{"compound": "interstitial H at the coincidence interface of B20 CoSi(001) with Ta-terminated WC-type TaN(0001)", "system": "1.54 nm² of interface per solute atom, surface cell ratio 8:21, relative rotation 0°, residual TaN strain -0.5% / -1.5%", "method": "r²SCAN", "remark": "not checked against measurements; an idealized interface, with no sites tried inside the TaN; the host has moments that may be an artifact; the interface was relaxed in a higher electronic state", "segregation energy from an interstitial site in bulk CoSi (negative if bound) (most stable site) [eV]": -0.92}
{"compound": "gas-phase reaction BH2OH → BHO + H2", "method": "r2SCAN-D4//PBE0-D3(BJ)", "remark": "not checked against measurements", "reaction enthalpy at 298 K [kJ/mol]": 47.8}
{"compound": "hafnium zirconate", "space_group": "Pc", "system": "Pt-on-Hf substitution (Pt(Hf)), total spin moment of 0 μB in the -2 charge state and 1 μB in the -3 charge state, with a metastable structure in the -3 charge state", "method": "HSE", "remark": "one charge is never the lowest (negative U)", "transition level above valence band (-2/-3) [eV]": 4.82, "transition level below conduction band (-2/-3) [eV]": 0.80}
{"compound": "a free-standing (100) film of 8 cation layers cut from tetragonal (P42/nmc) ZrO2", "system": "indexed on a 3.6 × 3.6 × 5.2 Å cell, with 3 HF taken up on each face per 37 Å² cell", "method": "r2SCAN+rVV10", "remark": "the same calculation in HSE06 missed its lab check; it may have no barrier to the lower form; sensitive to the arrangement of H; only metastable; the k-mesh can miss a band edge", "ionisation energy (from the bulk band edge, face with the higher vacuum level) [eV]": 7.86, "ionisation energy (from the bulk band edge, face with the lower vacuum level) [eV]": 7.52}